DFT results

MoF5/HCOOH thermal ALD process for Mo on Mo(110), doses: 10 Pa for 2 s then 100 Pa for 10 s, with 5 s purges by a mean-field microkinetic model on r2SCAN+rVV10//rev-vdW-DF2 (worse than guessing on published processes) (remark: this model missed its lab check; saturation is unsure, as dense layers rebuild the surface; no growth of Mo, with solid MoO2 favoured; that may be false, as this functional puts deposition too far uphill) -> net growth per cycle (GPC) of Mo at 300 °C 0.00 atoms/nm², net growth per cycle (GPC) of Mo at 400 °C 0.00 atoms/nm²